First-principles data

We ran DFT (r2SCAN) on double perovskite MgO6Sr2W in I4/m (-1% equibiaxial strain in (001)) and found that its strain energy Es is 1.969 meV atom⁻¹ and its average in-plane normal stress (+ tensile, − compressive) is -2.590 GPa.
We ran DFT (PBE) on Nb4Si5W in R-3m and found that its volume is 17 Å^3/atom.
We ran DFT (PBE) on FeNi2 in Fd-3m and found that its volumetric mass density is 8.169 g/cm^3, its mean nearest-neighbor separation is 2.451 Å, its lattice parameter along the a axis is 6.556 Å and its minimum distance from Ni to any other atom is 2.318 Å. As measured, FeNi2 (awaruite, Pm-3m) has a density of 8.1 g/cm³ (natural mineral, specific gravity, minor Co, S and SiO2).
When a 2D sheet of ordered TiS0.5Se1.5 (uniaxial strain of +0.75% in the sheet plane, transverse to the shortest primitive vector) is calculated with DFT (r2SCAN), the work function φ is 5.4 eV.
When GaPbTa6 in Pm-3 is calculated with DFT (PBE), the volume is 19 Å^3/atom.
When AuITe in P21/c (+3% biaxial (010) strain at constant perpendicular cell length) is calculated with PBE+D3(BJ), the computed band gap is 1.0 eV. Experiment gives unstrained AuITe (P21/c) an optical gap of 0.9 eV (approximate value, spectral reflectance).
When ordered VS0.5Se1.5 in P3m1 is calculated with HSE03, the largest single-site spin moment (m_max) is 1.110 μB.
We ran DFT (PBEsol) on Au3Cu4PdSn4 in Amm2 (uniaxial [100] strain of -2.25%, laterally clamped) and found that its electronic density of states near the Fermi level (within about 0.4 eV) is 0.290 states/eV per atom and its uniaxial stress (tension positive) is -4.699 GPa.
When As2In3P in P3m1 (uniaxial [0001] strain of +2%, laterally clamped) is calculated with GFN1-xTB (tight binding), the strain energy Es is 3.062 meV atom⁻¹ and the uniaxial stress (tension positive) is 1.782 GPa.
We ran MACE-MPA-0 (machine-learned potential) on O8Ti3V in Cm (-1.5% equibiaxial strain in (001)) and found that its volume is 12 Å^3/atom.
When CoF4Hg in Pbcn is calculated with DFT (r2SCAN), the largest single-site spin moment (m_max) is 2.760 μB.
We ran rev-vdW-DF2 on ordered TiS0.25Te1.75 in P3m1 and found that its volume is 26 Å^3/atom.
We ran WC on wurtzite AsGa and found that its Voigt–Reuss–Hill shear modulus is 40.92 GPa, its Hill-averaged Young's modulus is 103.0 GPa, its elastic tensor component C11 is 131.2 GPa, its elastic tensor component C12 is 47.43 GPa and its elastic tensor component C13 is 32.04 GPa. As measured, AsGa (F-43m) has a shear modulus of 48.7 GPa and a Young's modulus of 116 GPa.
When CoTi in Pm-3m (-4.5% equibiaxial strain in (001)) is calculated with DFT (PBE) (remark: doubtful), the volume is 13 Å^3/atom.
When Al2NP in R3m (uniaxial [1-100] strain of +1%, laterally clamped) is calculated with DFT-LDA, the lowest zone-centre optic mode frequency (negative when imaginary) is 154.0 1/cm.
We ran DFT-LDA on rock-salt ScBi in Fm-3m (remark: without LO-TO splitting) and found that its maximum zone-center phonon frequency (no LO-TO splitting) is 201 1/cm.